Task: estimate the ωB97X-D3(BJ) result for gaseous WBr2 (name: tungsten dibromide).
Answer: zero-point energy 0.036 eV

Task: estimate the transition-state theory with Eckart tunneling on PW6B95-D3(BJ)//ωB97X-D3(BJ) result for the gas-phase reaction WF6 + cyclo[NHSiH2NHSiH2] → W(cyclo[NSiH2NHSiH2])F5 + HF (second reactant: a molecular model of a silazane ring of two Si; surface modeled: silicon nitride) (remark: not checked against measurements; a structure keeps a stray imaginary mode).
Answer: log10 of the rate constant in cm³ molecule⁻¹ s⁻¹ (100 °C, high-pressure limit) -26.3, log10 of the rate constant in cm³ molecule⁻¹ s⁻¹ (200 °C, high-pressure limit) -23.8, log10 of the rate constant in cm³ molecule⁻¹ s⁻¹ (300 °C, high-pressure limit) -22.2 and log10 of the rate constant in cm³ molecule⁻¹ s⁻¹ (400 °C, high-pressure limit) -21.1

Task: estimate the r2SCAN+rVV10 result for antipolar orthorhombic Hf0.5Zr0.5O2 (space group Pbca) in which yttrium and germanium substitute for 12.5% and 6.25% of the cations, respectively, and 3.12% of the oxygen sites are left empty to compensate (stress-free, one quasi-random Hf13Zr13Y4Ge2O62 cell).
Answer: effective coordination number of Ge 4.9, mean bond length of Ge 1.861 Å, effective coordination number of O 3.2 and mean bond length of O 2.109 Å

Task: estimate the r2SCAN result for Cu self-diffusion along the Σ17 (410)[001] symmetric tilt grain boundary in fcc Cu (remark: this method missed its lab check).
Answer: activation energy including any defect formation (along [001]) 0.42 eV and activation energy including any defect formation (along [1-40]) 1.09 eV

Q: What does r2SCAN-D4//ωB97X-D3(BJ) give for the gas-phase dissociative electron attachment e⁻ + Hacac → CH3CCHC(O)CH3⁻ + OH (parent molecule: acetylacetone (enol)) (remark: not checked against measurements)?
A: The thermochemical threshold energy at 0 K is 3.75 eV.

Q: What does r2SCAN+rVV10 give for the reaction Ru(chd)(CO)3 → C9H7O3Ru* + H* (by C-H scission, on the surface's metal atoms; Ru(chd)(CO)3 = tricarbonyl(1,3-cyclohexadiene)ruthenium) at a full inhibitor layer of butanal (bound by butanal → C4H7O* + ½ H2; 5.6 per nm²), less one molecule per cell, on bare TiN(100) surface (1.78 nm² cell) (remark: not checked against measurements; a product has no bond to the surface, and might desorb)?
A: The reaction energy (from the separated reactants to the adsorbed products) is 1.32 eV.

Q: What does PBE0-D3(BJ) give for the gas-phase reaction Si(iBu)(OMe)3 → Si(OMe)3 + iBu?
A: The bond dissociation enthalpy at 298 K is 376.2 kJ/mol and the reaction entropy at 298 K and 1 bar is 207 J/(mol K).

Q: What does HSE06 (relaxed in HSE06) give for interstitial hydrogen in amorphous indium gallium zinc oxide (In:Ga:Zn = 2:2:1) (168-atom sample no. 7) (remark: a learned potential made the glass; not checked against measurements; the RPA puts such levels lower in energy)?
A: The transition level below conduction band (+1/-1, between each charge's most stable site, counting only the hydride at -1) is -0.83 eV and the transition level below conduction band (+1/-1, between each charge's most stable site) is -0.46 eV.